First-principles data

## rhombohedral perovskite LAO, substitutional Ca impurity at the La site complexed with a substitutional Mg impurity at the Al site, ground-state configuration in each charge state
DD-r2SCAN results
remark: rough, as the host's stress is far from linear; not checked against measurements
P_min (q = 0), lowest principal value of the elastic dipole tensor P_ij (P > 0 for expansion): -4.3 eV
intermediate principal elastic dipole component, charge 0 (sign convention: positive = expansive): 16.6 eV
largest principal value of the elastic dipole tensor in charge state 0 (positive for lattice expansion): 17.8 eV